Computed values

gallium nitride, manganese substitutional on gallium (Mn(Ga)), charge -1, spin 5/2, about C3v symmetry, nucleus: Ga with 4 N at 1.90 to 1.96 Å, 3.19 Å from the atom with the most spin, mean of 6 alike / HSE (remark: the isotropic part lacks core polarization) / gallium-69 contact hyperfine constant 8.42 MHz / axial hyperfine coupling constant b of ⁶⁹Ga (with A∥ = a + 2b) 0.56 MHz